First-principles data

compound, system, functional, result
"Si0.5Ge0.5(100)-(2×1), with one H on each dimer atom, then modified (added HF: 1.6 per nm²)", "recoil ejection of H from the surface, kick along the outward normal to the H atom, which has 1 H-Ge bond to the surface and is outermost, 1.22 nm² cell at 0 K, one trajectory after a recoil of 3.326 eV", r2SCAN molecular dynamics, local magnetic moment in the atomic spheres of the H at 2.26 fs 0.00 Bohr magnetons; local magnetic moment in the atomic spheres of the H at 5.24 fs 0.00 Bohr magnetons; local magnetic moment in the atomic spheres of the H at 9.7 fs 0.32 Bohr magnetons; local magnetic moment in the atomic spheres of the H at 16.01 fs 0.36 Bohr magnetons
AlN(0001) with three of every four top Al atoms bonded to OH and the fourth to H2O, "recoil ejection of H from the surface, one trajectory with 6.205 eV imparted along the outward normal to the topmost atom, H, held to the surface by 1 H-O bond, 1.00 nm² surface cell at 0 K", r2SCAN molecular dynamics, local magnetic moment in the atomic spheres of the H at 1.64 fs 0.00 Bohr magnetons; local magnetic moment in the atomic spheres of the H at 3.81 fs 0.00 Bohr magnetons; local magnetic moment in the atomic spheres of the H at 8.42 fs 0.33 Bohr magnetons; local magnetic moment in the atomic spheres of the H at 15.3 fs 0.38 Bohr magnetons; local magnetic moment in the atomic spheres of the H at 21.46 fs 0.38 Bohr magnetons; local magnetic moment in the atomic spheres of the H at 28.45 fs 0.38 Bohr magnetons